Simulation summary

With HSE06, we obtain for Nb on W's site in 2H-WSe2 (P63/mmc) (remark: may be too deep; less sure for a partly filled d or f shell; this method missed its lab check) a transition level ε(0/−) measured from the VBM of 0.16 eV and a transition level ε(0/−) measured down from the CBM of 1.35 eV.
With r2SCAN, we obtain for an O atom (bonded to 2 In, 1 Ga and 1 Zn; 3.86 Å from the defect) at an O vacancy holding one H (charge -1; as H on metal; the missing O was bonded to 3 In and 1 Ga; nearest metals Ga at 1.6 Å, In at 2.2 Å, In at 2.4 Å, In at 2.5 Å and Ga at 3.4 Å) in a-In–Ga–Zn–O with cation ratio In:Ga:Zn = 2:1:2 (remark: such values missed their lab check; a learned potential made the glass; it may ionize in a larger cell; metals trap two of the electrons, and in HSE06 such forms are almost never as stable as charge +1; includes a lasting rearrangement of the glass) a NQCC C_Q for ¹⁷O of 0.91 MHz and an asymmetry parameter of the nuclear quadrupole interaction of 0.78.
Calculations on the removal of one surface atom as HfCl4(g) on initially bare amorphous HfO2, after adsorbing 5.0 HCl per nm² (1.20 nm² cell) with rev-vdW-DF2//r2SCAN+rVV10 (remark: not checked against measurements; a rebuilt layer, which a real surface needn't reach; an upper bound; one patch of a glass that a learned potential made) yield a lowest removal energy found among the sites, with any ligands supplied by the surface of 4.11 eV.
With r2SCAN, we obtain for the 10 O atoms (those within 4 Å of the defect) at an O vacancy (charge 0; the missing O was bonded to 1 In, 1 Ga and 1 Zn; nearest metals In at 1.1 Å, Zn at 1.8 Å, Ga at 2.9 Å, Zn at 3.1 Å and Zn at 3.3 Å) in a-In–Ga–Zn–O with cation ratio In:Ga:Zn = 1:1:4 (remark: not checked against measurements; a learned potential made the glass) an average O 1s XPS binding-energy shift (initial-state approximation, referenced to the same atoms without the defect) of -0.04 eV.